DFT results

| Compound | Symmetry | System | Functional | Remark | Result |
|---|---|---|---|---|---|
| indium gallium zinc oxide | No. 160 | Cr substituting for In (CrIn), chemically ordered model, uncharged defects at 1E20/cm³, 3 unpaired e⁻ per defect | HSE06 (partly with r2SCAN force constants) + T-matrix and Boltzmann transport | the same calculation in r2SCAN missed its lab check; leaves out scattering by the defect's spin or reorientation; the real, disordered material conducts heat much less well | mean defect scattering rate of 0.5 THz phonons 0.0062 ns⁻¹; mean defect scattering rate of 1 THz phonons 0.097 ns⁻¹; mean defect scattering rate of 1.5 THz phonons 0.52 ns⁻¹; mean defect scattering rate of 2 THz phonons 1.4 ns⁻¹; mean defect scattering rate of 3 THz phonons 23 ns⁻¹; mean defect scattering rate of 4 THz phonons 28 ns⁻¹ |
| amorphous In-Zn oxide (In:Zn = 1:5) | - | Zn atom (bonded to 3 O; 2.37 Å from the defect) at interstitial H (charge +1; as a hydroxyl; nearest metals Zn at 2.4 Å, Zn at 2.4 Å, Zn at 2.4 Å, Zn at 2.5 Å and Zn at 2.5 Å) | LAK on r2SCAN geometries | such values missed their lab check; a learned potential made the glass | zinc-67 quadrupolar coupling C_Q 50.1 MHz |
| clean Mo(110) | - | surface Mo atom (bonded to 10 Mo, and to N of the adsorbate; 0.1 Å above the adsorbate-free surface's top heavy atom) beside intact adsorbed BuNH2, adsorbate coverage of 0.89 per nm² | RPBE ΔSCF on r2SCAN+rVV10 geometries | its lab check passed, but had no case like this | Mo 3d5/2 core-level binding energy (CLBE, Fermi-level reference, aligned to one measured peak) 227.81 eV; ΔE_B(Mo 3d5/2) relative to the substrate line -0.09 eV |
| clean Pd(111) | - | etch step HF(g) → F (on 3 Pd) + H (on 3 Pd) (HF breaking its H-F bond), 1.05 nm^2 surface supercell | rev-vdW-DF2//r2SCAN+rVV10 | not checked against measurements; its electronic state is in doubt | activation energy from the adsorbed state 0.83 eV; transition-state energy vs. reactants at infinite separation 0.66 eV; reverse reaction barrier 0.64 eV; max_(i<j) (E_j − E_i) along the reaction path 0.83 eV |
| electron-attachment-induced fragmentation of vapor-phase ZrCl(NH₂)₃ into Zr(NH₂)₃⁻ and neutral Cl | - | - | B2GP-PLYP-D3(BJ)//ωB97X-D3(BJ) | not checked against measurements | thermodynamic threshold (T = 0 K) 5.07 eV |
| BuSH adsorbed on β-Si3N4(0001) with 6.0 F and 6.0 NH per nm² | - | coverage 0.67 per nm², intact | r2SCAN+rVV10 | - | shortest hydrogen bond donated by surface N-H groups, H···S distance 2.58 Å |
| free-standing (110) slab of nonpolar orthorhombic (Pbcn) HfO₂ with 2 cation layers | - | clean slab, indexed to a 4.9 × 5.7 × 5.2 Å bulk cell | r2SCAN on r2SCAN+rVV10 geometries | not checked against measurements | surface energy γ (mean of both faces) 1.5 J m⁻²; energy difference E − E_m (m: bulk monoclinic P21/c phase) 1024.3 meV per cation; bulk energy of the parent phase with respect to monoclinic P21/c bulk 92.7 meV per cation; magnitude of the vacuum-level step across the film 0.00 eV |
| nickel monoaluminide | No. 221 | migration of the F interstitial, rate-limiting transition state for 3D diffusion, F with 3 Al and 2 Ni neighbors | DFT (r2SCAN) | - | vibrational quantum of F for the lower of two modes orthogonal to the reaction coordinate (rigid host) 48 meV; upper local-mode energy ħω_⊥ of fluorine transverse to the path (frozen host) 55 meV |
| wurtzite Al₀.₇₅Sc₀.₂₅N containing 8.33 at.% yttrium relative to total cations | - | cell and ions relaxed to zero stress, single Al₃₂Sc₁₂Y₄N₄₈ SQS cell | hybrid DFT (HSE06) | - | clamped static relative permittivity perpendicular to the c axis 9.50; static dielectric constant along c at fixed strain 13.17 |
| gaseous AlF2Cl | - | name: chlorodifluoroaluminium | PBE0-D3(BJ)//ωB97X-D3(BJ) | - | first vertical ionization energy 12.69 eV; first adiabatic ionization energy 12.16 eV |
| TiN(111), with a full layer of O in the places of the next N, and H on one O in three | - | C atom (in C4HF5, which has no bond to the surface; bonded to H and 2 C) of reacted hexafluorobutadiene (split into C4HF5 (with H from the slab, with no bond to the surface) and HF (with H from the slab, with no bond to the surface)), coverage 1.08 per nm² | PBEsol ΔSCF on r2SCAN+rVV10 geometries | its lab check passed, but had no case like this; an idealized termination; other products may be lower; a charge-transfer final state, so the main line may lie higher | C 1s core-level binding energy (CLBE, Fermi-level reference, aligned to one measured peak) 284.91 eV |
| 4H-silicon carbide | - | B substituting for C paired with an interstitial O atom (B_C–Oᵢ), 4H polytype, charge +2, spin 1/2, on the quasi-cubic site of C, about Cs symmetry, nucleus: C with 4 Si at 1.86 to 1.91 Å, 3.13 Å from the atom with the most spin, mean of 2 alike | r2SCAN on HSE06 geometries | in a test radical the isotropic part was over 25% off the all-electron value | carbon-13 contact hyperfine coupling 7.77 MHz; dipolar ¹³C hyperfine coupling constant T (A∥ = a_iso + 2T) 4.25 MHz |
| wurtzite GaN (112̄0) slab model (space group P63mc, 10 cation layers, no substrate) | - | adsorbate density 4 H₂O/29 Å² on each face | r2SCAN+rVV10 | not checked against measurements; some molecules are loosely bound and turn easily; sensitive to the arrangement of H; the k-mesh can miss a band edge | mean ionization potential (IP) of the top and bottom surfaces 5.55 eV; mean electron affinity of the two faces 2.90 eV; calculated electronic band gap (counting any surface states) 2.7 eV |
| aqueous reaction H2O2 + H16GeSi9 (SMILES [SiH2]1[SiH]2[SiH2][SiH]3[SiH2][SiH]1[SiH2][GeH]([SiH2]2)[SiH2]3) → H2O + H16GeOSi9 (SMILES [O]1[SiH2][SiH]2[SiH2][SiH]3[SiH2][SiH]([SiH2]2)[SiH2][GeH]1[SiH2]3) | - | 1 mol dm⁻³ in pure water, undissociated forms, no explicit solvent | r2SCAN-D4/SMD//B3LYP-D4 | checked against only a few measurements | ΔG of reaction (25 °C) -386.4 kJ/mol |
| WC | P-6m2 | Mn migration by the vacancy mechanism, on W's site, paired with a vacancy of W | DFT (r2SCAN) | - | manganese Bader net charge in the minimum-energy state 1.02 e; μ(Mn) in the lowest-energy state 1.83 μ_B; relaxation volume in the lowest-energy state -5.6 Å³; shortest Mn-C distance in the lowest-energy state 2.15 Å |
| clean Cu(111) | - | ordered monolayer of the thiol C6H6S (R-SH → RS* + ½ H2, R = phenyl), molecules packed at 4.55 per nm², 2 to a cell | BEEF-vdW on rev-vdW-DF2 geometries | not checked against measurements | work function of the bare surface 4.99 eV |
| trimethylsilylated α-cristobalite SiO₂(101) with 2.4 OSiMe3 and 2.4 OH per nm² | - | etch step (*O)Si(CH3)3 + HF(g) → *OH + SiF(CH3)3(g) (HF breaking the last Si-O back bond), 1.63 nm^2 surface supercell | r2SCAN+rVV10 | - | q_TS(O) of the reacting atom (Bader) -1.54 e; q_TS(Si) of the reacting atom (Bader) 3.02 e; q_TS(F) of the reacting atom (Bader) -0.85 e; q_TS(H) of the reacting atom (Bader) 0.67 e |
| Al(C₂H₅)₂* + RuCl₂(CO)₃* -> Al(C₂H₅)₂Cl* + RuCl(CO)₃* on Al-terminated RuAl (100) | - | - | harmonic transition-state theory on RPBE//rev-vdW-DF2 | close to its periodic image, so may depend on the cell's size; no saddle, as the path falls straight to the products | 200 °C forward rate constant per site at unit coverages, log10(k/s⁻¹) 0.9; 300 °C forward rate constant per site at unit coverages, log10(k/s⁻¹) 2.7; 400 °C forward rate constant per site at unit coverages, log10(k/s⁻¹) 3.9; log10 of the backward rate constant in site⁻¹ s⁻¹ at 300 °C and unit coverages -3.4 |
| decomposition CH₃CH₂CH₃* → CH₃CH₂CH₂* + H* over Si-terminated IrSi(011), indexed with b < a < c | - | - | harmonic transition-state theory on RPBE//rev-vdW-DF2 | - | log10 of the backward rate constant in site⁻¹ s⁻¹ at 300 °C and unit coverages 0.4; log10 of the reactive sticking probability at 300 °C -15.7 |
| cassiterite (tin dioxide) | - | O monovacancy (VO), charge +1, spin 1/2, about C2v symmetry, nucleus: Sn with 5 O at 2.01 to 2.06 Å, with the most spin, mean of 2 alike | r2SCAN on HSE06 geometries | the isotropic part lacks core polarization | a_iso(¹¹⁹Sn) -2701 MHz; ¹¹⁹Sn dipolar hyperfine coupling T (A∥ = a_iso + 2T) -66.1 MHz |
| clean W(110) | - | C atom (in C2H5Zn; bonded to 3 H and C) of reacted ZnEt2 (split into C2H5Zn (on W) and C2H5 (on W)), adsorbate coverage of 0.88 per nm² | r2SCAN on r2SCAN+rVV10 geometries | other products may be lower; a charge-transfer final state, so the main line may lie higher | q_Bader(C) with the core hole (hole charge included) -1.09 e; Bader electrons gained by the adsorbate upon core-hole creation (overestimates the charge transfer) 0.55 |
| Si₂N dangling-bond center near the Si(001)–Si₃N₄ interface after H addition | - | a-Si₃N₄ side of interface 1, d = 0.4 Å | DFT (r2SCAN) | one site in one model; the defect moves or rebonds away from this site; a lower structure may be missing; not checked against measurements | H binding energy at fixed charge state q = 0 (free-atom reference, positive = bound) 3.26 eV; H binding energy with respect to the isolated atom, Fermi energy at the valence-band edge of Si (positive if binding is favourable) 3.26 eV; binding energy referenced to a single H atom in vacuum (Fermi level midway between the Si VBM and CBM, positive for exothermic binding) 3.22 eV; binding energy E_b with respect to a free H atom (E_F at the Si CBM, E_b > 0 if bound) 2.84 eV |
| amorphous oxide with a metal composition of In:Ga:Zn = 2:1:1 | - | In atom (bonded to 5 O; to 6 O without the defect; 2.43 Å from the defect) at an O vacancy (charge +2; the missing O was bonded to 3 In and 1 Zn; nearest metals In at 2.1 Å, In at 2.4 Å, Zn at 2.5 Å, In at 2.8 Å and Zn at 3.1 Å) | DFT (r2SCAN) | not checked against measurements; a learned potential made the glass; includes a lasting rearrangement of the glass; without the cell's charged background, about 0.2 eV higher per unit of positive charge; with the core hole its sign may differ | initial-state ΔBE(In 1s) vs. the In mean in the defect-free film 0.24 eV; initial-state contribution to the In 1s binding energy shift, referenced to the same atom with no defect present 0.05 eV |
| pair of neutral Na and Xe atoms in vacuum | - | most stable electronic state found | scalar-relativistic r2SCAN | the basis may hold a barely bound electron too tightly | energy of the highest occupied orbital at an internuclear distance of 0.35 Å -0.86 eV |